4H-SiC, In substitutional on C, 4H structure, h site of the C sublattice, defect charge -1, 1 × 10^20 defects per cm³, scattering by free carriers omitted by PBEsol (partly with r2SCAN force constants) + T-matrix and Boltzmann transport (remark: the same calculation in r2SCAN missed its lab check on dopants that give free carriers; the defect's scattering is probably a little low; from a small supercell, whose images affect the defect strongly) -> mode-averaged phonon-defect scattering rate at 2 THz with only the interatomic force constants (IFCs) perturbed 0.29 ns⁻¹, mode-averaged phonon-defect scattering rate at 3 THz with only the interatomic force constants (IFCs) perturbed 1.6 ns⁻¹, mode-averaged phonon-defect scattering rate at 4 THz with only the interatomic force constants (IFCs) perturbed 6.0 ns⁻¹, mode-averaged phonon-defect scattering rate at 6 THz with only the interatomic force constants (IFCs) perturbed 170 ns⁻¹, mode-averaged phonon-defect scattering rate at 8 THz with only the interatomic force constants (IFCs) perturbed 180 ns⁻¹, mode-averaged phonon-defect scattering rate at 12 THz with only the interatomic force constants (IFCs) perturbed 130 ns⁻¹